First-principles data

At the rev-vdW-DF2 level, the reaction ring-C5* → CCCCC* on Mo(321) (ring-C5: a ring of bare carbon atoms) shows a C-C distance in the transition state (breaking bond) of 2.00 Å, a magnitude of the transition state's imaginary frequency (rigid slab) of 486 cm-1, a net Bader charge on the adsorbate in the transition state of -2.64 e and a zero-point correction to the forward barrier of -0.05 eV.
At the rev-vdW-DF2 level, decomposition of adsorbed CCCHCO to adsorbed CHCC and adsorbed CO on the Ru(10-11) surface shows a C-C distance in the transition state (breaking bond) of 1.58 Å, a magnitude of the transition state's imaginary frequency (rigid slab) of 139 cm-1, a net Bader charge on the adsorbate in the transition state of -0.97 e and a zero-point correction to the forward barrier of -0.06 eV.
At the rev-vdW-DF2 level, the reaction (Cp)* → CHCHCHCHCH* on Rh(111) precovered with 4.0 CO per nm² (simulation cell of 1.01 nm² in the surface plane) shows a C-C distance in the transition state (breaking bond) of 1.99 Å, a magnitude of the transition state's imaginary frequency (rigid slab) of 497 cm-1, a net Bader charge on the adsorbate in the transition state of -0.11 e and a zero-point correction to the forward barrier of -0.09 eV.
According to rev-vdW-DF2, the surface reaction cyclo[CCHCHCHCH](a) → CHCHCHCHC(a) on the Ir(211) facet has a C-C distance in the transition state (breaking bond) of 2.01 Å, a magnitude of the transition state's imaginary frequency (rigid slab) of 393 cm-1, a net Bader charge on the adsorbate in the transition state of -0.47 e and a zero-point correction to the forward barrier of -0.05 eV.
At the rev-vdW-DF2 level, decomposition of adsorbed CH2CO to adsorbed CH2 and adsorbed CO on the Ni(111) surface shows a C-C distance in the transition state (breaking bond) of 1.73 Å, a magnitude of the transition state's imaginary frequency (rigid slab) of 407 cm-1, a net Bader charge on the adsorbate in the transition state of -0.57 e and a zero-point correction to the forward barrier of -0.08 eV.
At the rev-vdW-DF2 level, the dissociation of adsorbed CHCCCHC into adsorbed CHCC and CHC on Si-terminated C49 TiSi2(021) (lattice parameters a < c < b) shows a C-C distance in the transition state (breaking bond) of 1.84 Å, a magnitude of the transition state's imaginary frequency (rigid slab) of 338 cm-1, a net Bader charge on the adsorbate in the transition state of -3.35 e and a zero-point correction to the forward barrier of -0.08 eV.